Relaxed structures from a DFT study of the aqueous cleavage of the Ge-Ge bond of Ge(OGeH3)2(GeH3)-GeH3 (a cluster model of germanium under its native oxide) by F⁻; 3 further explicit waters

They can include metastable forms and fragments. Learned potentials proposed many of the starting structures.

The reactants' complex (1 F, 5 Ge, 18 H and 5 O atoms, charge -1, singlet), relaxed in B3LYP-D4 in a continuum of water:
29
pbc="F F F"
Ge 1.959 -2.155 0.712
O 0.793 -0.774 0.476
Ge -0.704 -0.726 -0.573
Ge -2.657 -0.967 0.878
O -0.696 0.992 -1.151
Ge 0.391 1.716 -2.421
Ge -0.477 -2.26 -2.479
F 0.5 2.747 2.494
O 0.084 0.215 3.058
O -1.412 2.951 0.712
O 2.164 1.706 0.737
H 1.252 -3.22 1.567
H 3.152 -1.519 1.437
H 2.326 -2.693 -0.68
H -3.867 -1.378 0.017
H -2.97 0.35 1.606
H -2.372 -2.078 1.906
H -0.338 1.562 -3.768
H 1.723 0.949 -2.412
H 0.549 3.186 -2.014
H 0.792 -1.947 -3.293
H -0.419 -3.711 -1.968
H -1.718 -2.086 -3.374
H 0.222 1.187 2.903
H 0.311 -0.184 2.193
H -1.186 2.248 0.065
H -0.695 2.895 1.399
H 1.721 0.848 0.57
H 1.571 2.146 1.401

The products' complex (1 F, 5 Ge, 18 H and 5 O atoms, charge -1, singlet), relaxed in B3LYP-D4 in a continuum of water:
29
pbc="F F F"
Ge 1.901 0.876 -2.17
O 0.824 0.257 -0.848
Ge 0.408 -1.495 -0.575
Ge 1.583 -2.764 1.135
O -1.113 -1.076 0.473
Ge -2.764 -0.704 -0.146
Ge -1.153 3.245 -0.022
F 1.914 -1.978 -1.796
O 1.703 1.069 1.679
O -0.661 -2.194 -1.883
O -0.632 0.013 2.857
H 1.436 0.322 -3.526
H 1.687 2.401 -2.103
H 3.366 0.528 -1.863
H 0.894 -2.67 2.511
H 1.635 -4.247 0.713
H 3.028 -2.246 1.261
H -2.676 0.199 -1.389
H -3.485 -2.026 -0.477
H -3.48 0.023 1.01
H -1.343 2.691 -1.443
H -1.53 2.174 1.011
H -2.065 4.474 0.167
H -1.24 0.765 2.911
H 1.435 0.853 0.758
H 0.31 3.67 0.177
H -0.086 -2.497 -2.603
H -0.837 -0.411 1.974
H 0.94 0.748 2.207

An intermediate (1 F, 5 Ge, 18 H and 5 O atoms, charge -1, singlet), relaxed in B3LYP-D4 in a continuum of water:
29
pbc="F F F"
Ge -1.33 0.092 3.087
O -0.011 0.61 1.926
Ge 1.255 -0.363 1.146
Ge 3.077 0.932 0.167
O 0.388 -1.581 0.173
Ge 1.093 -2.861 -0.932
Ge 0.076 1.063 -2.687
F 1.882 -1.367 2.507
O -0.752 2.696 0.243
O -2.172 -1.046 -0.724
O -3.262 1.379 0.195
H -2.15 -1.013 2.408
H -2.126 1.38 3.316
H -0.63 -0.405 4.362
H 3.397 0.324 -1.2
H 4.26 0.8 1.137
H 2.586 2.379 0.064
H 1.124 -4.159 -0.11
H 2.499 -2.395 -1.336
H 0.118 -2.932 -2.11
H 0.225 1.597 -4.194
H -1.191 0.13 -3.045
H 1.13 -0.126 -2.884
H -0.438 2.328 -0.62
H -0.447 2.027 0.897
H -1.292 -1.218 -0.314
H -1.939 -0.708 -1.609
H -2.916 0.499 -0.077
H -2.455 1.939 0.215

An intermediate (1 F, 5 Ge, 18 H and 5 O atoms, charge -1, singlet), relaxed in B3LYP-D4 in a continuum of water:
29
pbc="F F F"
Ge 0.991 2.45 -0.855
O 0.405 0.954 0.007
Ge -1.054 0.014 -0.471
Ge -1.329 -0.968 -2.677
O -1.934 -0.508 1.004
Ge -3.325 0.395 1.764
Ge 3.179 -1.168 -1.362
F -2.115 1.536 -0.731
O -0.095 -1.689 2.72
O 0.182 -1.839 -0.053
O 1.615 0.468 2.381
H 2.498 2.476 -0.574
H 0.266 3.659 -0.24
H 0.667 2.282 -2.347
H -2.11 0.007 -3.573
H -2.101 -2.285 -2.51
H 0.073 -1.234 -3.243
H -3.659 -0.478 2.985
H -4.487 0.446 0.762
H -2.844 1.794 2.178
H 4.299 -1.964 -2.189
H 2.974 -0.039 -2.48
H 4.237 -0.309 -0.518
H 1.18 0.673 1.513
H -0.88 -1.279 2.294
H 0.273 -1.959 0.921
H 1.115 -1.728 -0.409
H 0.548 -0.943 2.762
H 1.43 1.236 2.941

A reactant or product on its own (5 Ge, 12 H and 2 O atoms, singlet), relaxed in B3LYP-D4 in a continuum of water:
19
pbc="F F F"
Ge 1.355 -1.612 1.815
O 1.202 -0.003 0.991
Ge 0.255 0.313 -0.527
Ge 1.249 -0.912 -2.399
Ge -0.002 2.745 -0.608
O -1.348 -0.492 -0.255
Ge -2.552 -0.132 1.053
H 0.048 -1.889 2.579
H 2.55 -1.45 2.767
H 1.61 -2.682 0.737
H 0.749 -0.321 -3.731
H 2.783 -0.789 -2.339
H 0.853 -2.399 -2.327
H 1.38 3.412 -0.741
H -0.868 3.133 -1.821
H -0.684 3.235 0.684
H -3.147 -1.495 1.439
H -1.819 0.532 2.231
H -3.613 0.807 0.452

A reactant or product on its own (1 F, 4 Ge, 9 H and 2 O atoms, singlet), relaxed in B3LYP-D4 in a continuum of water:
16
pbc="F F F"
F 0.539 -0.789 2.553
Ge 0.622 -0.191 0.858
Ge 2.926 -0.133 0.066
O -0.51 -1.333 0.097
Ge -0.996 -1.448 -1.657
O -0.167 1.4 0.943
Ge -1.959 1.754 0.908
H 3.677 0.914 0.896
H 2.864 0.254 -1.417
H 3.503 -1.54 0.261
H -0.294 -2.694 -2.219
H -2.524 -1.598 -1.635
H -0.54 -0.159 -2.36
H -2.626 0.929 2.021
H -2.032 3.264 1.169
H -2.484 1.37 -0.484
